DFT results

Compound  Symmetry  Theory  Fermi-level limit for hole doping measured upward from the top of the valence band [eV]  n-type doping limit below the CBM [eV]
K2Ge(IO3)6  R-3  r²SCAN with HSE06 band edges  1.29  1.48
ScSbSe3  R3m  r²SCAN+rVV10 with HSE06 band edges  -0.50  0.94